Calculated properties

At the transition-state theory on rev-vdW-DF2//r²SCAN+rVV10 level, the reaction C4H10O3P* + H2O → BuPO3H2 + OH* at a full inhibitor layer of butylphosphonic acid (bound by BuPO3H2 → PC4H10O3* + ½ H2; 5.6 per nm²) on bare TiN(100) (1.78 nm² cell, gas at 10 Pa) (remark: r2SCAN+rVV10 missed its lab check on layers' densities and losses; a higher saddle may lie on the way; its electronic state is in doubt) shows an Arrhenius E_a of the reaction from the adsorbed state at 250 °C of 1.70 eV and a log10 of the rate constant from the adsorbed state in s⁻¹ at 250 °C of -6.4.